Computed values

Crystal	Space group	Method	Remark	ΔE_mix vs. P4/mmm Ti₃Mo₂Rh and P4/mmm Ti₃W₂Rh [meV atom⁻¹]
tetragonal Ti₆MoW₃Rh₂	I4mm	DFT (LDA)	doubtful: it includes the strain energy of another functional's geometry	1.216